MACE-MPA-0 (machine-learned potential) gives FeCo$_{2}$In (No. 123) an energy of formation of 0.1 eV/atom. MVS gives MgAlInHfO$_{6}$ (No. 146) a mean electron mass of 0.41 m_e. PBEsol+D3(BJ) gives B2 BaS (remark: doubtful) a hole mass (harmonic mean over directions) of 0.387 m_e. GW (G0W0@r2SCAN) gives MgB2GeO6 (R-3) (+3% shear strain between [1-100] and [0001]) a calculated smallest direct gap of 7.839 eV. v2-sregTM gives Mg$_{3}$IrO$_{6}$ (No. 148) (remark: doubtful: a missing or small moment may come from starting with too little spin, or none) a density of states within about 0.4 eV of the Fermi level of 0.623 states/eV per atom. GW (G0W0@r2SCAN) predicts that Ag$_{2}$AlGaS$_{4}$ (No. 121) has a calculated band gap of 2.4 eV. sX-LDA predicts that C$_{4}$H$_{10}$N$_{2}$O$_{4}$ (No. 14) (remark: doubtful: the result may have an error that comes from the set-up or the analysis) has a calculated band gap of 4.0 eV. PBEsol gives CoFe$_{2}$Ni$_{9}$ (No. 123) (lattice parameters set to CoPd$_{2}$Ni$_{9}$ values) a net moment of 1.1 μB/atom. r2SCAN predicts that Rh$_{5}$Pt (No. 65) has an energy of formation of 0.0 eV/atom. HSE06 gives MnAlBSnO$_{6}$ (No. 146) (lattice parameters set to HgAlBSnO$_{6}$ values) a net moment of 0.5 μB/atom. r2SCAN gives HMnOI (Pmc21) (-3% biaxial strain in the (010) plane, other dimensions held) (remark: doubtful) an energy relative to the unstrained cell of 10.41 meV/atom. r2SCAN predicts that Hf$_{3}$TaAl$_{2}$C$_{2}$ (No. 164) has a lattice constant a of 3.214 Å, a lattice constant c of 28.41 Å, a density of 10.38 g/cm³ and a mean distance to the nearest neighbour of 2.409 Å. LDA gives Mg$_{6}$Te$_{5}$Se (No. 12) (+3.6% shear, axes [001] and [010]) (remark: doubtful: the gap is so narrow that the bands may be crossed or inverted) a calculated smallest direct gap of 0.207 eV. HSE06+D3(BJ) gives VSeS (No. 6) (lattice parameters set to TaSeS values) a largest spin moment on one atom of 1.330 μB. PET-MAD-S 1.6 (machine-learned potential) predicts that A15 Nb$_{3}$Al (No. 223) (under uniaxial strain of -1% in the [001] direction) has a volume of 17 Å³/atom. LC-ωPBE predicts that O (P41212) (at 4 GPa) has a largest spin moment on one atom of 0.826 μB.